Calculated properties

Q: What does r2SCAN+rVV10 give for BaLi$_4$KSb$_3$ in No. 123?
A: The volume is 25.3 Å³/atom.

Task: estimate the r2SCAN+rVV10 result for SrNaP in No. 216.
Answer: density 2.72 g/cm³, energy above competing phases 31 meV/atom and cohesive energy 3.17 eV/atom